Computed values

Calculations on a substitutional Ce impurity at the Sc site (CeSc) in monoclinic ordered Sc0.125Al0.875N (Cm) (ordered alloy) with r2SCAN (remark: this charge state isn't settled) yield a Bader charge of the Ce atom (defect charge +2) of 2.04 e.